Calculated properties

BaPdO$_{3}$ (barium palladium oxide) [P6$_{3}$mc, no. 186] by SevenNet-0 (machine-learned potential) -> volume 15.9 Å3/atom